Calculated properties

Crystal, Space group, Method, Remark, Hole mass (harmonic mean over directions) [m_e]
MoO3-II, P21/m, vdW-DF-C09, doubtful, 1.622
WTeO6, #65, GGA-PBEsol, doubtful, 1.679